DFT results

## hydroxylated α-quartz SiO₂(0001) (9.7 geminal silanols/nm²), etch step (*O)Si(OH)3 + H3PO4(g) → *OH + Si(OH)3(OPO(OH)2)(g) (H3PO4 breaking the last Si-O back bond; once the site has reacted with 1 H2O), cell area 1.44 nm²
RPBE//r2SCAN+rVV10 results
remark: r2SCAN+rVV10 missed its lab check on barriers; a barrierless path may exist; a higher saddle may lie on the way
activation barrier (from the adsorbed state): 2.53 eV
transition-state energy (relative to the separated reactants): 2.11 eV
reverse barrier (from the adsorbed products): 1.99 eV
overall barrier (largest rise from any state to a later one, desorption included): 2.53 eV

## H₂O₂ on the Si(100)-(2×1):H surface, one H on every dimer atom, coverage 0.85 per nm², reacted: split into O (on Si) and OH2 (unbound), 1 O-O and 1 O-H bonds opened and 1 O-H bond formed
HSE06-D3//r2SCAN+rVV10 results
remark: not checked against measurements; other products may be lower
reactive adsorption energy from the gas (negative if exothermic): -5.24 eV

## NH₂ on Mo(110), supercell area of 1.12 nm²
rev-vdW-DF2 results
work function (0.9 per nm²): 4.52 eV
mean Bader charge per adsorbate (0.9 per nm²): -0.51 e
work function (3.6 per nm²): 3.75 eV
mean Bader charge per adsorbate (3.6 per nm²): -0.53 e
work function (5.3 per nm²): 3.30 eV
mean Bader charge per adsorbate (5.3 per nm²): -0.54 e

## thermal Ru ALD on Ru(0001) using (ethylbenzene)(1,3-butadiene)Ru(0) and N₂H₄, doses: 10 Pa for 2 s then 100 Pa for 10 s, with 5 s purges, PhEt: ethylbenzene
a mean-field microkinetic model on r2SCAN+rVV10//rev-vdW-DF2 (worse than guessing on published processes) results
remark: this model missed its lab check; the precursor already loosens a ligand as it lands; the model has no sink for the precursor's carbon, so any that stays limits growth; no sign that the precursor is stable
highest temperature of the ALD window (scanned from 50 to 400 °C): 400 °C

## niobium trialuminide (Al₃Nb) in I4/mmm, F interstitial (Fᵢ), D0_22 structure
r2SCAN + defect scattering theory results
remark: not checked against measurements; only the initial slope, as a whole at.% may add far less; may not be converged with the cell's size
residual resistivity in the dilute limit (averaged over directions): 33.5 μΩ cm per at.%
residual resistivity in the dilute limit (along a): 28.4 μΩ cm per at.%
residual resistivity in the dilute limit (along c): 43.9 μΩ cm per at.%

## amorphous In-Zn oxide (In:Zn = 1:3), O atom (bonded to 4 Zn; 3.74 Å from the defect) at interstitial H (charge +1; as a hydroxyl; nearest metals Zn at 2.3 Å, Zn at 2.3 Å, Zn at 2.5 Å, Zn at 2.5 Å and In at 2.6 Å)
r2SCAN results
remark: such values missed their lab check; a learned potential made the glass
quadrupole coupling C_Q of ¹⁷O: 1.78 MHz
field-gradient asymmetry η: 0.86

## MnP-type RhSi(011) slab in which one Rh atom 0.8 Å below the Si-terminated surface is replaced by In, unit cell with b < a < c, In leaves the site during geometry optimization
rev-vdW-DF2 results
remark: this method missed its lab check on pure metals
substitution energy (In taken from gaseous InH3 minus 3/2 H2, Rh returned to solid Rh): -0.72 eV

## 4H-carborundum, carbon divacancy (V_C–V_C), 4H, q = -2, C site (4 × Si at 1.89 Å)
r2SCAN results
remark: the vacancy's electrons may be shared out unevenly
Bader charge of C (mean over 2 atoms 4.0 Å from the defect's centre): -2.69 e
Bader charge of C (one atom 4.1 Å from the defect's centre): -2.71 e
Bader charge of C (one atom 4.6 Å from the defect's centre): -2.71 e